First-principles data

Compound  Symmetry  System  expt.  Functional  Remark  Result
CdPbSSe  Pmm2  -  -  PBEsol  doubtful  hole eff. mass (directional harmonic avg.) 0.706 mₑ
rutile TiO₂  -  shear strain of +1.5% between the [100] and [001] directions  unstrained TiO2 (anatase, I41/amd): hole mass 0.8 m_e  GFN1-xTB (tight binding)  -  hole eff. mass (directional harmonic avg.) 0.855 mₑ; total energy per atom referenced to zero strain 0.669 meV per atom; τ_shear 1.535 GPa
TaNbO5  P21/m  +0.8% biaxial strain in the (001) plane  -  PBEsol  -  hole eff. mass (directional harmonic avg.) 2.281 mₑ
wurtzite ZnO  P6₃mc  -  hole mass 0.59 m_e (wurtzite)  PBE  -  hole eff. mass (directional harmonic avg.) 0.406 mₑ
ScIn2GaO6  R3  -  -  RPBE  doubtful  hole eff. mass (directional harmonic avg.) 1.727 mₑ
vacancy-ordered double perovskite Cs₂SnCl₆  -  -  -  WC  doubtful  hole eff. mass (directional harmonic avg.) 1.876 mₑ
CsRbAgBiCl₆  F-43m  -  -  TPSS  -  hole eff. mass (directional harmonic avg.) 0.454 mₑ
cubic K₂TeBr₆  -  -  -  PBE  -  hole eff. mass (directional harmonic avg.) 1.724 mₑ
MgGeSn₄O₆  P4mm  -  -  r2SCAN+rVV10  -  hole eff. mass (directional harmonic avg.) 1.667 mₑ
InAlO₃  P6₃/mmc  -  -  PBEsol  -  hole eff. mass (directional harmonic avg.) 1.442 mₑ
WMoO₆  P2₁/m  under biaxial strain of +3% in the (001) plane  -  rev-vdW-DF2  -  hole eff. mass (directional harmonic avg.) 1.918 mₑ; mean biaxial stress (tension positive) 7.298 GPa
ScCl₃  -  2D form, with the lattice vectors of FeCl₃  -  r2SCAN  -  hole eff. mass (directional harmonic avg.) 0.780 mₑ
La₂Y₂N₃F₃  Pm  uniaxial strain ∥ [001]: -1.6%  -  PBE  -  hole eff. mass (directional harmonic avg.) 1.157 mₑ; total energy per atom referenced to zero strain 1.427 meV per atom; uniaxial stress (tension positive) -1.552 GPa
Zr2Sn2S7Se  P3m1  at 0.5 GPa  -  r2SCAN+rVV10  -  hole eff. mass (directional harmonic avg.) 0.335 mₑ
HfZr₂TiO₈  P-42m  -  -  PBEsol  doubtful  hole eff. mass (directional harmonic avg.) 2.281 mₑ
ScAlO3  R32  -  -  LDA  doubtful  hole eff. mass (directional harmonic avg.) 1.800 mₑ